Computed values

| compound | space group | functional | remark | density of states within about 0.2 eV of the Fermi level [states/eV per atom] |
|---|---|---|---|---|
| tetragonal BaCu2Sn2 | #129 | r²SCAN+D3(BJ) | doubtful | 0.529 |